Calculated properties

When CsLuHgTe3 (Cmcm) is calculated with r2SCAN+rVV10, the compression modulus is 24 GPa.
When Ge15RuTe8Se8 (P1) is calculated with r2SCAN, the compression modulus is 31 GPa.
We ran r2SCAN on LiGe3SbTe5 (R3m) and found that its compression modulus is 32 GPa.
We ran r2SCAN on Hf3Ta3N (Fd-3m) and found that its compression modulus is 173 GPa.
When BaIn2Ge2 (P-3m1) is calculated with r2SCAN, the compression modulus is 46 GPa.
When eta-carbide Nb4Ni2C is calculated with r2SCAN, the compression modulus is 219 GPa.
We ran r2SCAN on La2ZnBi4 (P-4m2) and found that its compression modulus is 54 GPa.
When CdGeP2 chalcopyrite is calculated with r2SCAN, the compression modulus is 74 GPa.
When NiRhAs6 (C2/m) is calculated with r2SCAN+rVV10, the compression modulus is 118 GPa.
We ran r2SCAN+rVV10 on Ca3PdGe3 (C2/m) and found that its compression modulus is 65 GPa.
When ThSc2Fe9 (R-3m) is calculated with r2SCAN, the compression modulus is 128 GPa.
We ran r2SCAN on ordered Mg0.5Zn0.5S (Pna2_1) and found that its compression modulus is 68 GPa.
We ran r2SCAN on Rh3Cu2Sb (P-3m1) and found that its compression modulus is 201 GPa.
We ran r2SCAN on Zr4Fe4Ge7 (I4/mmm) and found that its compression modulus is 135 GPa.
When Pt3Ag2 (R-3m) is calculated with r2SCAN, the compression modulus is 196 GPa.
When NiGeF6 (R-3) is calculated with r2SCAN+U, the compression modulus is 41 GPa.
When Hf3MnFe8 (P3m1) is calculated with r2SCAN, the compression modulus is 155 GPa.
When α-LiSiON is calculated with r2SCAN, the compression modulus is 112 GPa.
We ran r2SCAN+rVV10 on KCu3S2 (C2/m) and found that its compression modulus is 55 GPa.
When Sr2CuO3 (Immm) is calculated with r2SCAN, the compression modulus is 108 GPa.
We ran r2SCAN on ScFe3Si2 (Pmmn) and found that its compression modulus is 140 GPa.
We ran r2SCAN on Pt2Bi3 (P6_3/mmc) and found that its compression modulus is 103 GPa.
When ScHf4N5 (R-3m) is calculated with r2SCAN+rVV10, the compression modulus is 272 GPa.
We ran r2SCAN on ordered ScIn0.75Al0.25 (Im-3m) and found that its compression modulus is 74 GPa.